First-principles data

## Sc2GeS (space group R-3m), As substituting for S, 1 in 7
DFT (LDA) results
electronic DOS in a window of about ±0.4 eV centered on the Fermi energy: 0.352 states/eV per atom

## monoclinic BaO6Br2(010) surface (space group C2/c), film 8.1 angstroms in thickness
r²SCAN+rVV10 results
computed min. direct gap: 4.584 eV

## A15 V3Pt (space group Pm-3n), Zr replacing vanadium, substitution level 1/24
DFT-HSE06 results
energy of substitution: 0.45 eV

## tetragonal FeCoPt2 (space group I4/mmm)
DFT-PBEsol results
polycrystalline longitudinal elastic wave velocity vl: 5.025 km s⁻¹
transverse acoustic velocity vT in polycrystalline form: 2.732 km s⁻¹
elastic-constant Debye temperature TD: 383.8 K

## La2Ir3AgSb4 (space group C222), Sn substituting for Sb (site 3 of 3), 1 in 12
PET-MAD-S 1.6 (machine-learned potential) results
energy of substitution: 0.24 eV

## orthorhombic ReFeP(010) surface (space group Pnma), film 7.5 angstroms in thickness
DFT-HSE06 results
remark: doubtful: it includes the strain energy of another functional's geometry
E_surf: 2.22 J/m2

## trigonal NbSnPtS6 (space group P3m1), Cr replacing Pt, substitution level 1/4
DFT-r2SCAN results
electronic DOS in a window of about ±0.4 eV centered on the Fermi energy: 0.378 states/eV per atom
electron spin polarization in an energy window around EF: 17.79 %
net magnetic moment of the simulation cell (spin only): 3.994 Bohr magnetons
largest local magnetic moment (spin contribution): 2.753 Bohr magnetons

## ScTl2SbTe4 (space group P2/m), Hg substituting for Sb, 1 in 4
DFT-r2SCAN results
computed energy separation between the highest filled and lowest empty states: 0.000 eV

## SrLaAgTe3 (space group P21/m)
r²SCANh results
computed energy gap: 1.64 eV

## hexagonal Ti2Co3Si (space group P6_3/mmc)
optB88-vdW results
remark: doubtful: it includes the strain energy of another functional's geometry
ΔHf: -0.59 eV per atom

## tetragonal manganese sulfide (space group I-4m2), Cr replacing Mn, substitution level 1/16
DFT-r2SCAN results
net magnetic moment of the simulation cell (spin only): 1 Bohr magnetons
largest local magnetic moment (spin contribution): 4.263 Bohr magnetons

## monoclinic SbSeCl (space group C2/m), ultrathin sheet, layer count 4
r²SCAN+D3(BJ)-ATM results
remark: doubtful
electron effective mass: 0.30 m_0

## ScHfAg4 (space group P4/mmm), (110) surface, 9.9 Å film
DFT-r2SCAN results
E_surf: 1.32 J/m2

## tetragonal VCr3 (space group P4/mmm), neutral interstitial O atom, 32-atom supercell, V-rich conditions
DFT-r2SCAN results
energy of formation: -1.32 eV

## orthorhombic MgSc6Ir5 (space group Immm)
DFT-PBEsol results
electronic DOS in a window of about ±0.4 eV centered on the Fermi energy: 0.369 states/eV per atom
shear modulus (VRH average): 69.07 GPa
Young's modulus E in the Hill approximation: 180.1 GPa
isotropic Poisson ratio (VRH): 0.304
polycrystalline longitudinal elastic wave velocity vl: 4.861 km s⁻¹
transverse acoustic velocity vT in polycrystalline form: 2.581 km s⁻¹

## YSc4AlN6 (space group Pmmm)
DFT-r2SCAN results
unit-cell parameter a: 3.176 Å
cell length b: 4.561 Å
c lattice constant: 9.569 Å